Formula & System & Functional & Remark & Result \\
\hline
a-Si$_{3}$N$_{4}$ slab terminated by NH$_{2}$ (4.3 nm⁻²) and NH (4.3 nm⁻²) & (cyclopentadienyl)tris(dimethylamido)hafnium adsorbed on a full inhibitor layer of butylamine (bound by BuNH2 → C4H11N*; 1.7 per nm²), less one molecule per cell,, 1.16 nm² cell & transition-state theory on ωB97M-V//r2SCAN+rVV10 & not checked against measurements; one patch of a glass that a learned potential made; the slab has a lower form; with estimated vibrations & Arrhenius activation energy of molecular desorption (250 °C) 1.20 eV; log10 of the rate constant of molecular desorption in s⁻¹ (150 °C) 4.8; log10 of the rate constant of molecular desorption in s⁻¹ (250 °C) 7.5; log10 of the rate constant of molecular desorption in s⁻¹ (350 °C) 9.4 \\
wurtzite Al0.75Sc0.25N with Hf on 6.25% of the cation sites and compensating vacancies on 2.08% of the cation sites & (0001) film at -3% biaxial strain, one quasi-random Al32Sc12Hf3N48 cell & r2SCAN+rVV10 & not checked against measurements & lattice constant a 3.175 Å; lattice constant c 5.091 Å \\